Calculated properties

1. monoclinic HfO2 [P21/c], Si on Hf's site next to W on Hf's site, charge -1, spin 1/2, about C1 symmetry, nucleus: W with 7 O at 2.04 to 2.18 Å, part of the defect and with the most spin: HSE06 (remark: may be spin-contaminated) Voronoi spin population of the atom 1.504 electrons, PAW-sphere s spin population of the atom 0.070 electrons, Np↑ − Np↓ in the atom's PAW sphere 0.006 electrons, Nd↑ − Nd↓ in the atom's PAW sphere 1.433 electrons, atomic f spin population ρf (PAW sphere) 0.001 electrons
2. 4H-silicon carbide [P63mc, No. 186], Be(C) center, 4H polytype, charge -1, spin 1/2, on the quasi-cubic site of C, about Cs symmetry, nucleus: Si with 3 C at 1.90 to 1.91 Å and 1 Be at 1.97 Å, 1.97 Å from the atom with the most spin, mean of 2 alike: PBEsol on HSE06 geometries Voronoi spin population of the atom 0.009 electrons